Computed values

At the rev-vdW-DF2 level, the band of the antisymmetric C-H stretch of CH3 bonded to N (the lower in wavenumber of 2 such; 2 modes per cell) at the reacting site after the step SiMe3(NMe2) → SiMe3* + NMe2* on bare α-quartz SiO2(0001) with a siloxane-bridged termination (slab model with a cell area of 1.4 nm²) (remark: not checked against measurements; the product may have lower forms) shows an IIR per cell (E ⊥ surface) of 17 km/mol.